DFT results

Within r2SCAN+rVV10//rev-vdW-DF2, the loss of one H atom from adsorbed H2O to the Rh(211) surface, leaving OH* and H*, at a chlorine precoverage of 5.6 atoms per nm² (1.07 nm² of surface per periodic cell) (remark: not checked against measurements; the slab's lower magnetic state isn't used) is found to have a reaction energy with each species adsorbed separately of 0.43 eV.
H2(ads) → 2 H(ads) on Ir(111) with 7.8 preadsorbed Cl atoms per nm² (1.03 nm² of surface per periodic cell) was studied in rev-vdW-DF2 (remark: not checked against measurements; the search may have missed a lower arrangement of the layer), where its reaction energy with each species adsorbed separately equals -0.12 eV.